initially bare monoclinic WO3(001), after replacing 0.9 O per nm² by S, reaction O(surface) + 1/2 S2(g) → S(surface) + 1/2 O2(g), 1.08 nm² cell; rev-vdW-DF2//r2SCAN+rVV10 (remark: not checked against measurements); average ΔE of reaction over the coverage range from zero to the present coverage: 1.74 eV
lone Al adatom at a square-microfaceted A step on Zr(0001); RPBE (remark: the same calculation in r2SCAN+rVV10 missed its lab check on barriers; the slab's magnetism may be an artefact); diffusion barrier for hopping along the lower step edge: 0.466 eV; Ehrlich–Schwoebel barrier for hopping (step-descent saddle energy minus terrace saddle energy): 0.918 eV; saddle-point energy for step descent by exchange relative to the terrace-diffusion saddle point: -0.002 eV
Ge(110), with one H on each top Ge atom, after adsorbing 2.2 HCl per nm², removal of one surface atom as GeCl2(g), 1.36 nm² cell; RPBE//r2SCAN+rVV10 (remark: not checked against measurements; a rebuilt layer, which a real surface needn't reach; an upper bound); removal energy of the most easily removed site found, with surface species providing any ligands: 1.69 eV
zinc-blende SiGe (F-43m), Ir on Si's site, an ordered alloy, charge 0, spin 1/2, about C3v symmetry, nucleus: Ir with 4 Ge at 2.38 to 2.39 Å, part of the defect and with the most spin; DD-PBE0 on HSE06 geometries; N↑ − N↓ in the atom's Voronoi cell: 0.268 electrons